crystal & space group & system & theory & result \\
\hline
TlY$_{3}$Se$_{5}$ & P2$_{1}$/m & - & r2SCAN+rVV10 & V/N 30.5 A^3/atom \\
TbBO$_{3}$ & R$\bar{3}$c & temperature: 1200 & PET-OMat corrected by r2SCAN, by classical dynamics at 300 K & linear expansion coefficient α at 300 K from MD with a DFT-corrected force field 10.6 ppm/K \\
Li2AgF4 & C2/c & - & r²SCAN & theoretical smallest direct gap 1.39 eV \\
CuW$_{3}$Te$_{2}$I$_{3}$ & P$\bar{1}$ & nonmagnetic calculation & r2SCAN+rVV10 & V/N 27.5 A^3/atom \\
La8PbC & P-31m & - & r²SCAN & calculated density 6.63 g/cm^3; E$_{coh}$ per atom 4.34 eV atom⁻¹; electronic density of states at the Fermi level N(E$_{F}$) 1.37 per eV per atom \\
Ge2SbAsTe5 & P3m1 & - & r2SCAN+D4 & layer exfoliation energy 16.4 meV/Å^2 \\
Sr$_{2}$Pt & Fm$\bar{3}$m & - & r²SCAN & formation energy -0.71 eV atom⁻¹ \\
BaSiF$_{6}$ & R$\bar{3}$m & - & DD-RSH-CAM with spin-orbit coupling & theoretical band gap 14.55 eV \\